r2SCAN+rVV10 run on a shorted capacitor of polar (Pca21) HfO2 (001) between Mo(110) electrodes, 8 cation planes thick, bcc Mo strained to fit the film, abrupt single-domain model, polarization counted from cubic fluorite, with 1 O removed for each outermost cation at its top interface, polarized away from the top interface, at the interface that the polarization points toward (remark: not checked against measurements) finished: areal density of contacts between oxygen in the film and molybdenum in the electrode = 8.9 per nm², minimum distance between O in the film and Mo in the electrode = 2.06 Å, mean contact distance between the film's oxygen and the electrode's molybdenum atoms = 2.13 Å, areal density of contacts between hafnium in the film and molybdenum in the electrode = 28.0 per nm², minimum distance between Hf in the film and Mo in the electrode = 2.81 Å, mean contact distance between the film's hafnium and the electrode's molybdenum atoms = 3.22 Å